Simulation summary

Q: What does rev-vdW-DF2//r²SCAN+rVV10 give for the reaction [C4H10O3Si]H* + Ru(EtCp)2 → [C4H10O3Si]Ru(EtCp)* + EtCpH (Ru(EtCp)2 = bis(ethylcyclopentadienyl)ruthenium) at a full inhibitor layer of butyltrihydroxysilane (bound by Si(nBu)(OH)3 → SiC4H11O3* + ½ H2; 5.6 per nm²) on bare TiN(100) (1.78 nm² cell) (remark: not checked against measurements; from a constrained structure, not a true saddle)?
A: The ΔE‡ relative to the separated reactants is 8.52 eV.

Q: What does r²SCAN give for an O atom (bonded to 1 Ga and 2 Zn; 3.84 Å from the defect) at an O vacancy (charge +2; the missing O was bonded to 4 Zn; nearest metals Zn at 2.3 Å, Zn at 2.7 Å, Zn at 2.8 Å, Zn at 3.4 Å and Zn at 3.7 Å) in amorphous GaZnO_x (Ga/Zn = 1/5) (remark: such values missed their lab check; a learned potential made the glass)?
A: The C_Q(¹⁷O) is 5.54 MHz and the electric field gradient asymmetry parameter is 0.49.

Q: What does r²SCAN+rVV10 give for HfCl₄ on bare alpha-Al₂O₃(0001) (adsorbed without dissociation, 0.73/nm²) (remark: not checked against measurements; at best metastable, as a reacted form is lower in r2SCAN+rVV10)?
A: The E_ads (negative for stable adsorption) is -4.37 eV.

Task: estimate the rev-vdW-DF2 result for the WCl₂* + H* → WCl* + HCl* step on the (110) surface of W (remark: this method missed its lab check; only an estimate, as no saddle converged).
Answer: activation energy relative to the separately adsorbed reactants 2.76 eV

Task: estimate the rev-vdW-DF2 result for Ir(MeCp)(chd) adsorbed on Ir(111) precovered with 1.2 (MeCp) per nm² (1.61 nm² cell, chd: 1,3-cyclohexadiene).
Answer: Bader charge on the adsorbate (net) -0.03 e, adsorption-induced work function change -0.09 eV and largest harmonic frequency of the adsorbed species 3152 cm-1

Task: estimate the HSE06 ΔSCF on r²SCAN geometries result for an O atom (neighbours Ga at 1.83 Å (which has 4 O), Ga at 1.85 Å (4 O), Zn at 1.94 Å (4 O)) in low-density non-crystalline InGaZnO₄ (mass density 5.24 g/cm³) (quenched, defect-free, sample ID 6) (remark: not checked against measurements; a learned potential made the glass).
Answer: ΔEB(O 1s) with respect to the pristine-film O average 0.20 eV

Task: estimate the rev-vdW-DF2 result for the reaction OH* → H* + O* on Co/Si-terminated CoSi(100) precovered with 15.4 Si per nm² (1.17 nm² cell) (remark: this method missed its lab check on clean surfaces' barriers; the surface itself rearranges; the barrier may be too high, as the path starts above the reactants' lowest state).
Answer: activation energy from the adsorbed reactant 1.19 eV

Task: estimate the optB88-vdW//rev-vdW-DF2 result for the bond scission of adsorbed COOH that gives CO₂* and H* on ruthenium (0001) (remark: not checked against measurements).
Answer: energy of reaction with all species adsorbed separately -0.09 eV

Q: What does scalar-relativistic r²SCAN give for a pair of neutral Si and In atoms in vacuum (lowest-lying state found, unrestricted orbitals)?
A: The number of excess majority-spin electrons at a distance of 0.6 Å is 1, the number of excess majority-spin electrons at a distance of 0.7 Å is 1, the number of excess majority-spin electrons at a distance of 0.8 Å is 1, the number of excess majority-spin electrons at a distance of 0.9 Å is 1, the number of excess majority-spin electrons at a distance of 1 Å is 1 and the number of excess majority-spin electrons at a distance of 1.1 Å is 1.

Task: estimate the B3LYP-D4/C-PCM with no outer waters result for [Cu(NCS)(H₂O)₃] (solvent: water) (distorted tetrahedral, singlet, ligand bound by 1 N; ligand, in any protonation state: thiocyanate).
Answer: bond length between Cu and the ligand N atom 1.878 Å, shortest Cu–Ow bond distance 2.206 Å and max. copper–water bond length r(Cu–Ow) 2.232 Å

Task: estimate the r²SCAN+rVV10 result for polar orthorhombic (Pca21) ZrO2 with Lu on 6.25% of the cation sites and compensating vacancies on 1.56% of the O sites ((111) film at 0% biaxial strain, one quasi-random Zr30Lu2O63 cell, single domain, axis 1 the long one and 3 along the polarization as counted from fluorite) (remark: not checked against measurements).
Answer: elastic constant C11 362 GPa, elastic constant C22 378 GPa, elastic constant C33 375 GPa, elastic constant C23 127 GPa, elastic constant C13 113 GPa and elastic constant C12 147 GPa

Task: estimate the RPBE at r²SCAN's lattice result for the Hᵢ-Cl_C associate in 4H-CSi (4H polytype, charge -1, C1 but nearly Cs symmetry, local vibrational mode: the 3rd highest of 3).
Answer: ω_harm 1393 cm-1